| crystal | functional | remark | energy of the surface-bond-breaking configuration relative to the lowest-energy intact configuration [eV] |
|---|---|---|---|
| adsorbed tungsten cluster of 2 atoms on clean monoclinic WO3(001) | r2SCAN+rVV10 | this method missed its lab check; reactions weren't searched for, so a lower one may exist | -0.65 |